| formula | space group | system | method | remark | result |
|---|---|---|---|---|---|
| WRuIrPt | No. 25 | - | MACE-MPA-0 (machine-learned potential) | without LO-TO splitting | highest optical phonon frequency at Γ 172 cm⁻¹ |
| La$_2$Mn$_2$O$_7$ | No. 36 | - | r2SCAN meta-GGA | - | total magnetic moment per atom 0.55 Bohr magnetons per atom |
| W$_6$Mo | No. 69 | +1% biaxial strain in the (010) plane | EAM (force field) | - | strain energy per atom 5.288 meV per atom; mean in-plane stress (negative in compression) 5.241 GPa |
| PdNi$_3$Ge$_2$Si$_2$ | No. 6 | -1% uniaxial strain along [100] | DFT (PBE) | - | volume per atom 13.7 Å3/atom |